Simulation summary

## CoTlCs2ICl5 in I4/mmm
r²SCAN+rVV10 results
V/N: 30.9 A^3/atom

## NiLiO2 in I41/a
r²SCAN+U results
maximum altermagnetic spin splitting: 0.28 eV
mean altermagnetic spin-splitting energy ⟨ΔE⟩: 0.082 eV
energy of the lowest non-altermagnetic order relative to the lowest altermagnetic order: 1.5 meV per magnetic atom

## Sr3Ba2O5 in R-3m
DFT (r2SCAN) results
magnetic moment: 0.00 μB per atom

## PdS2O7 in P-4n2, (110) slab
r²SCAN+rVV10 results
remark: perhaps lowered by a distortion
E_surf: 0.40 J/m2

## In2NbO3 in P6/mmm
DFT (r2SCAN) results
magnetic moment: 0.00 μB per atom

## Mn4BaO12 in Im-3m, transition: Curie
DFT (r2SCAN) results
magnetic energy difference E_disordered − E_ordered: 62 meV per spin
local magnetic moment ratio m_disordered/m_ordered: 97 %
pressure change on spin disordering: 1.6 GPa

## Sn2RuSc in Pnma
DFT (r2SCAN) results
decomposition energy (negative if stable): 31 meV/atom
D(EF): 0.63 per eV per atom

## NbS3-HP in P21/m, (201) slab
r²SCAN+rVV10 results
electron work function: 4.98 eV

## TaTiN3 in Pnma
DFT (r2SCAN) results
V/N: 9.5 A^3/atom

## TcTiO4 in I41md
hybrid DFT (HSE06) results
HSE06 mean altermagnetic band splitting: 0.163 eV

## Al6Pd3Fe2Li in P-3m1
DFT (LDA) results
shear modulus of elasticity: 94 GPa
E: 237 GPa

## GaCuGe2P4 in P-42c, nonmagnetic calculation
r²SCAN+rVV10 results
formation energy from the elements: -0.24 eV/atom